DFT results

r²SCAN run on In1 Ir2 O6 [P2_1/m], He interstitial finished: binding energy for single-He insertion = -1.22 eV, relaxation volume Ω_rel of an interstitial helium atom = 4.0 Å^3, net cell magnetic moment change ΔM for one added He atom = 0.00 μ_B
r²SCAN run on Zr8N7 [C2/m], interstitial He finished: binding energy for single-He insertion = -3.18 eV, relaxation volume Ω_rel of an interstitial helium atom = 4.0 Å^3, net cell magnetic moment change ΔM for one added He atom = 0.00 μ_B
r²SCAN run on Nb1 Rh1 Si1 [Pnma], He interstitial finished: binding energy for single-He insertion = -4.07 eV, relaxation volume Ω_rel of an interstitial helium atom = 5.9 Å^3, net cell magnetic moment change ΔM for one added He atom = 0.00 μ_B
r²SCAN run on C1 N1 Ti2 [R-3m], He interstitial finished: binding energy for single-He insertion = -4.93 eV, relaxation volume Ω_rel of an interstitial helium atom = 6.3 Å^3, net cell magnetic moment change ΔM for one added He atom = 0.00 μ_B
r²SCAN run on cobalt monoboride [Pnma], He interstitial finished: binding energy for single-He insertion = -6.60 eV, relaxation volume Ω_rel of an interstitial helium atom = 8.8 Å^3, net cell magnetic moment change ΔM for one added He atom = 0.23 μ_B
r²SCAN run on Pt10 Zr7 [Cmce], He interstitial finished: binding energy for single-He insertion = -2.53 eV, relaxation volume Ω_rel of an interstitial helium atom = 6.2 Å^3, net cell magnetic moment change ΔM for one added He atom = 0.00 μ_B
r²SCAN run on ScIrO4 [P21/c], interstitial He finished: binding energy for single-He insertion = -1.26 eV, relaxation volume Ω_rel of an interstitial helium atom = 2.6 Å^3, net cell magnetic moment change ΔM for one added He atom = 0.00 μ_B
r²SCAN run on ordered Hf1.5Zr0.5N [C2/m], He interstitial finished: binding energy for single-He insertion = -2.40 eV, relaxation volume Ω_rel of an interstitial helium atom = 3.2 Å^3, net cell magnetic moment change ΔM for one added He atom = 0.00 μ_B
r²SCAN run on Sc5 Si3 [P6_3/mcm], He interstitial finished: binding energy for single-He insertion = -1.45 eV, relaxation volume Ω_rel of an interstitial helium atom = 5.3 Å^3, net cell magnetic moment change ΔM for one added He atom = 0.00 μ_B
r²SCAN run on N4 Zn1 Zr8 [I4/m], He interstitial finished: binding energy for single-He insertion = -2.36 eV, relaxation volume Ω_rel of an interstitial helium atom = 5.5 Å^3, net cell magnetic moment change ΔM for one added He atom = 0.00 μ_B
r²SCAN run on LaCuIn [P-62m], interstitial He finished: binding energy for single-He insertion = -1.53 eV, relaxation volume Ω_rel of an interstitial helium atom = 8.3 Å^3, net cell magnetic moment change ΔM for one added He atom = 1.14 μ_B
r²SCAN run on N5 Sc1 Y4 [I4/m], He interstitial finished: binding energy for single-He insertion = -2.27 eV, relaxation volume Ω_rel of an interstitial helium atom = 5.1 Å^3, net cell magnetic moment change ΔM for one added He atom = 0.00 μ_B